Calculated properties

We ran DFT (r2SCAN) on FeRhPt2 (Cmmm) and found that its DOS at EF with SOC is 0.83 per eV per atom and its cohesive energy including spin-orbit coupling is 5.26 eV atom⁻¹.